Calculated properties

r²SCAN predicts that CrNi14Pt [P4/mmm] has a mean Bader atomic volume of chromium of 10.0 Å3, a mean Bader atomic volume of nickel of 10.8 Å3 and a mean Bader atomic volume of platinum of 16.2 Å3.